NaNpP2O7 (C2) was studied in DFT-r2SCAN, where its P–O nearest-neighbor distance equals 1.52 angstrom, its Np–O nearest-neighbor distance equals 2.33 angstrom and its Na–O nearest-neighbor distance equals 2.39 angstrom.
Zr8VSn2 (Immm) was studied in DFT-r2SCAN, where its Zr–V nearest-neighbor distance equals 2.62 angstrom, its nearest-neighbour spacing d(Zr–Zr) equals 3.01 angstrom and its Zr–Sn nearest-neighbor distance equals 3.09 angstrom.
CsU2(PO4)3 (P2_1/c) was studied in r2SCAN+U, where its P–O nearest-neighbor distance equals 1.53 angstrom, its U–O nearest-neighbor distance equals 2.20 angstrom and its Cs–O nearest-neighbor distance equals 3.09 angstrom.
Ag3OsCl8 (C222) was studied in r2SCAN+rVV10, where its Os–Cl nearest-neighbor distance equals 2.32 angstrom and its Ag–Cl nearest-neighbor distance equals 2.47 angstrom.
Within r2SCAN+rVV10, NaAgCaCl4 (Imma) is found to have an Ag–Cl nearest-neighbor distance of 2.54 angstrom, a Ca–Cl nearest-neighbor distance of 2.70 angstrom and a Na–Cl nearest-neighbor distance of 2.73 angstrom.
Within r2SCAN+rVV10, LiGe3SbTe5 (R3m) is found to have a Ge–Te nearest-neighbor distance of 2.85 angstrom, a Li–Te nearest-neighbor distance of 2.92 angstrom and a Sb–Te nearest-neighbor distance of 3.03 angstrom.
Within DFT-r2SCAN, Au5Sb (P-62m) is found to have a nearest-neighbour spacing d(Au–Au) of 2.91 angstrom and an Au–Sb nearest-neighbor distance of 2.97 angstrom.
YFe4Ge2 (P4_2/mnm) was studied in DFT-r2SCAN, where its Fe–Ge nearest-neighbor distance equals 2.44 angstrom and its Y–Ge nearest-neighbor distance equals 2.97 angstrom.
Within DFT-r2SCAN, Cu3NiCr8S16 (R3m) is found to have a Ni–S nearest-neighbor distance of 2.22 angstrom, a Cu–S nearest-neighbor distance of 2.25 angstrom and a Cr–S nearest-neighbor distance of 2.37 angstrom.
Within DFT-r2SCAN, Ti5FeNi4 (P4/mmm) is found to have a Ti–Ni nearest-neighbor distance of 2.50 angstrom and a Ti–Fe nearest-neighbor distance of 2.55 angstrom.
Sr2Pt4AuGe3 (P-4m2) was studied in DFT-r2SCAN, where its Pt–Ge nearest-neighbor distance equals 2.42 angstrom, its Pt–Au nearest-neighbor distance equals 2.66 angstrom and its Sr–Pt nearest-neighbor distance equals 3.32 angstrom.
Within DFT-r2SCAN, Nb12PdAl3 (Pmmm) is found to have a nearest-neighbour spacing d(Nb–Nb) of 2.50 angstrom, a Nb–Al nearest-neighbor distance of 2.86 angstrom and a Nb–Pd nearest-neighbor distance of 2.88 angstrom.
Within r2SCAN+rVV10, NiMnSnTe3 (Cmcm) is found to have a Ni–Te nearest-neighbor distance of 2.57 angstrom, a Ni–Sn nearest-neighbor distance of 2.58 angstrom and a Mn–Te nearest-neighbor distance of 2.73 angstrom.
Within r2SCAN+rVV10, Ca2YbCu2O4Br2 (I4/mmm) is found to have a Cu–O nearest-neighbor distance of 1.93 angstrom, an Yb–O nearest-neighbor distance of 2.45 angstrom, a Ca–O nearest-neighbor distance of 2.49 angstrom and a Cu–Br nearest-neighbor distance of 3.01 angstrom.
Within r2SCAN+rVV10, K3ReCl7 (Cm) is found to have a Re–Cl nearest-neighbor distance of 2.35 angstrom and a K–Cl nearest-neighbor distance of 3.04 angstrom.
Within r2SCAN+rVV10, ZnInBi (F-43m) is found to have a Zn–Bi nearest-neighbor distance of 2.94 angstrom and a Zn–In nearest-neighbor distance of 2.94 angstrom.